Calculated properties

ScInGa2O6 [R3] by LDA => energy of mixing from ScGaO3 and InGaO3 in the R3c structure 4.712 meV/atom